crystal; space group; system; theory; single-grain lattice thermal conductivity κl (a axis, 100 nm grain) [W/(m·K)]; b-axis lattice thermal conductivity of a single 100 nm grain [W/(m·K)]; c-axis lattice thermal conductivity of a single 100 nm grain [W/(m·K)]
SrB12H12; P31c; at 300 K; DFT (r2SCAN); 1.2; 1.2; 1.6
moganite-type aluminium orthophosphate; -; at 600 kelvin; DFT (r2SCAN); 3.2; 1.5; 2.8
strontium copper tetrasilicate; P4/ncc, No. 130; at 300 kelvin; DFT (r2SCAN); 2.1; 2.1; 1.0
CaVP4O12; C2/c; at 300 K; r2SCAN+U; 1.4; 1.9; 1.6